Simulation summary

[DFT-LDA] CsRbMg2Bi2 (P4mm) (remark: doubtful: it includes the strain energy of another functional's geometry): energy of mixing from CsMgBi and RbMgBi in the P4/nmm structure = 3.642 meV/atom